compound & symmetry & case & method & remark & result \\
\hline
IGZO (InGaZnO$_4$) & P2/m & Si$_\text{Ga}$–Li$_\text{Zn}$ pair, row-ordered Ga/Zn, q = +1, S = 1/2, approximately C1 symmetry & PBEsol on HSE06 geometries & - & sum of Ga atomic spin populations -0.01 electrons; sum of In atomic spin populations 0.00 electrons; sum of Li atomic spin populations 0.00 electrons; sum of O atomic spin populations 0.98 electrons; sum of Si atomic spin populations 0.00 electrons; sum of Zn atomic spin populations 0.04 electrons \\
β-Ga2O3 & C2/m & vacancy of O, charge +1, spin 1/2, on the O site with 3 Ga at a mean 1.91 Å, about Cs symmetry & DD-PBE0 on HSE06 geometries & this charge is never the stable one & sum of Ga atomic spin populations 0.64 electrons; sum of O atomic spin populations 0.36 electrons \\
wurtzite GaN & P63mc & Sb on N's site, charge +2, spin 1, about C1 symmetry & PBEsol on HSE06 geometries & the ground state is unsure & sum of Ga atomic spin populations 0.33 electrons; sum of N atomic spin populations 0.97 electrons; sum of Sb atomic spin populations 0.70 electrons \\